Computed values

r2SCAN+rVV10 run on short-circuited NiSi2(111)/Al0.67Sc0.33N(0001)/NiSi2(111) capacitor with a wurtzite film and Si-terminated electrodes, 8 cation planes thick, ordered alloy with zigzag chains of the rarer cation, fluorite-type NiSi2 strained to fit the film, abrupt single-domain model, polarized from bottom to top, with one N vacancy in the outermost layer at the top interface, one per 83 Å², neutral cell (remark: not checked against measurements) finished: distance from the emptied site to the nearest Si (after relaxation) = 2.54 Å, distance from the emptied site to the nearest Sc (after relaxation) = 2.34 Å, distance from the emptied site to the nearest N (after relaxation) = 2.91 Å, distance from the emptied site to the nearest Al (after relaxation) = 2.09 Å